SrScSi4N7 (P63mc), holes
functional: r2SCAN+SOC
Seebeck coefficient at 600 K (doping 1e+18 per cm³): 754 μV/K
Seebeck coefficient at 600 K (doping 1e+19 per cm³): 555 μV/K
Seebeck coefficient at 600 K (doping 1e+20 per cm³): 357 μV/K
Seebeck coefficient at 600 K (doping 1e+21 per cm³): 158 μV/K

Zn5Te4S (Imm2, no. 44), electrons
functional: r2SCAN+SOC
Seebeck coefficient at 600 K (doping 1e+18 per cm³): -343 μV/K
Seebeck coefficient at 600 K (doping 1e+19 per cm³): -163 μV/K
Seebeck coefficient at 600 K (doping 1e+20 per cm³): -71 μV/K